DFT results

crystal, space group, method, result
GdMnB4 (gadolinium manganese boride), Pbam, DFT-r2SCAN, average Bader volume per Gd atom 14.0 Å^3; average Bader volume per Mn atom 9.7 Å^3; average Bader volume per B atom 8.8 Å^3
InSn2S4, Cmmm, DFT-r2SCAN, average Bader volume per In atom 15.3 Å^3; average Bader volume per Sn atom 19.6 Å^3; average Bader volume per S atom 28.4 Å^3
ZnNiMoO(PO4)2, Pnma, r²SCAN+U, average Bader volume per Zn atom 11.5 Å^3; average Bader volume per Ni atom 9.1 Å^3; average Bader volume per Mo atom 11.0 Å^3; average Bader volume per P atom 2.8 Å^3; average Bader volume per O atom 14.6 Å^3
intermetallic Y3Co3Cu, Cmcm, DFT-r2SCAN, average Bader volume per Y atom 16.8 Å^3; average Bader volume per Co atom 20.6 Å^3; average Bader volume per Cu atom 18.9 Å^3